DFT results

- HfCo4Sn6 (I-42m): r2SCAN d<sub>NN</sub>(Co–Sn) 2.48 angstrom, d<sub>NN</sub>(Hf–Co) 3.00 angstrom
- Rb<sub>2</sub>SbOF<sub>5</sub> (I4mm, tetragonal): r2SCAN d<sub>NN</sub>(Sb–O) 1.84 angstrom, d<sub>NN</sub>(Sb–F) 1.95 angstrom, d<sub>NN</sub>(Rb–F) 3.03 angstrom
- WPd3Cu2 (P4/mmm): r2SCAN d<sub>NN</sub>(Pd–Cu) 2.59 angstrom, d<sub>NN</sub>(W–Pd) 2.75 angstrom
- K<sub>2</sub>CdFeCl<sub>6</sub> (P-1, triclinic): r²SCAN+U+rVV10 d<sub>NN</sub>(Fe–Cl) 2.42 angstrom, d<sub>NN</sub>(Cd–Cl) 2.58 angstrom, d<sub>NN</sub>(K–Cl) 3.15 angstrom